Simulation summary

Q: What does MACE-MPA-0 (machine-learned potential) give for the Br_Cl^{0} defect in ordered LiCl0.5Br0.5 (P-4m2) (32-atom host supercell, chemical potentials taken from the elemental phases)?
A: The formation energy is 0.47 eV.